DFT results

LDA gives the (0 1 0) surface plane of orthorhombic Ge1 O4 Si1 [Cmmm] (slab thickness = 6.2 Å) an E_vac − E_VBM of 8.31 eV.